{"formula": "SnZrTiS6", "case": "two-dimensional structure", "xc": "HSE06", "remark": "doubtful: it includes the strain energy of another functional's geometry", "mixing energy relative to isostructural TiSn2S6 and TiZr2S6 sheets [meV atom⁻¹]": 10.58}